DFT results

At the BEEF-vdW on rescaled rev-vdW-DF2 geometries level, Ta in place of one Si atom 4.5 Å below the Si-terminated hexagonal MoSi2(10-11) surface (remark: the same calculation in rev-vdW-DF2 missed its lab check on pure metals) shows a Ta-for-Si substitution energy vs. solid tantalum and silicon of 1.74 eV.
According to rev-vdW-DF2, Ni in place of one Rh atom in the top plane of the Rh(100) surface (remark: this method missed its lab check on pure metals; run without spin, though it may be magnetic) has a formation energy of substitutional Ni with respect to elemental solid Rh and ferromagnetic bulk Ni of -0.02 eV and an energy of the impurity at this site relative to the same kind of site 3.7 Å deep (negative means more stable here) of -0.26 eV.
At the RPBE on rescaled rev-vdW-DF2 geometries level, substitutional Sb at a site 2.1 Å below the Cu(111) surface (remark: the same calculation in rev-vdW-DF2 missed its lab check on pure metals) shows an E_subst for Sb replacing Cu, with μ(Sb) = E(SbH3, gas) − (3/2)E(H2, gas) and μ(Cu) = E(solid Cu) per atom of -0.35 eV and an energy of the impurity at this site relative to the same kind of site 4.1 Å deep (negative means more stable here) of 0.03 eV.
According to RPBE on rescaled rev-vdW-DF2 geometries, substitutional Mg at a site 3.8 Å below the Ir(100) surface (remark: the same calculation in rev-vdW-DF2 missed its lab check on pure metals; the real surface reconstructs, unlike this one) has a Mg-for-Ir substitution energy vs. solid magnesium and iridium of -0.55 eV.
According to RPBE on rescaled rev-vdW-DF2 geometries, Hf in place of one Si atom 2.5 Å below the Ni/Si-terminated NiSi(111) surface (axes b < a < c) (remark: the same calculation in rev-vdW-DF2 missed its lab check on pure metals) has a Hf-for-Si substitution energy vs. solid hafnium and silicon of 0.11 eV and an energy of the impurity at this site relative to the same kind of site 4.9 Å deep (negative means more stable here) of -0.38 eV.